DFT results

transition-state theory on rev-vdW-DF2//r²SCAN+rVV10 gives the reaction O-H* + MoCl5 → O-MoCl4* + HCl at a full inhibitor layer of acetylacetone (enol) (bound by Hacac + OH* → C5H7O2* + H2O; 3.3 per nm²) on amorphous HfO2 with 6.7 OH per nm² (1.19 nm² cell, gas at 10 Pa) (remark: not checked against measurements; an electron may have moved between the precursor and the surface; from a constrained structure, not a true saddle; one patch of a glass that a learned potential made; the adsorbed precursor is ionized, so this holds only at about one per cell; with estimated vibrations) an activation energy of the reaction from the adsorbed state, from the local Arrhenius slope at 400 °C of 1.01 eV and a decadic logarithm of the rate coefficient in s⁻¹ for reaction out of the adsorbed state at 400 °C of 3.0.

transition-state theory on optB88-vdW//r²SCAN+rVV10 predicts that the reaction Mo(CO)6 → Mo(CO)5* + CO* at a full inhibitor layer of 1,3-dimethylimidazol-2-ylidene (bound by IMe → C5H7N2* + ½ H2; 3.4 per nm²), less one molecule per cell, on bare TiN(100) surface (cell footprint 1.78 nm², gas pressure set to 10 Pa) (remark: not checked against measurements; from a constrained structure, not a true saddle; with estimated vibrations) has an activation energy of the reaction from the adsorbed state, from the local Arrhenius slope at 250 °C of 0.90 eV, a decadic logarithm of the rate coefficient in s⁻¹ for reaction out of the adsorbed state at 250 °C of 4.4, a decadic logarithm of the reverse reaction rate constant, k in s⁻¹, at 250 °C of 6.7 and a base-10 logarithm of the per-site forward rate in s⁻¹ at 250 °C, assuming no reverse reaction of 0.2.